According to transition-state theory on HSE06-D3(BJ)//r2SCAN+rVV10, the etch step (*Si)3SiH + HCl(g) → (*Si)2SiHCl + *SiH (HCl breaking the Si-Si back bond) on Si(111) covered by 1 ML H (one per top Si atom) (lateral cell area of 1.15 nm²) (remark: r2SCAN+rVV10 missed its lab check on barriers) has a log10 of the reaction rate per free site (s⁻¹) from the gas at 1 Torr and 25 °C of -25.1, a log10 of the reaction rate per free site (s⁻¹) from the gas at 1 Torr and 250 °C of -13.0, a log10 of the reaction rate per free site (s⁻¹) from the gas at 1 Torr and 600 °C of -6.4, a log10 of the first-order rate constant in s⁻¹ for reaction of the adsorbed reactant at 25 °C of -18.8 and a log10 of the first-order rate constant in s⁻¹ for reaction of the adsorbed reactant at 250 °C of -5.7.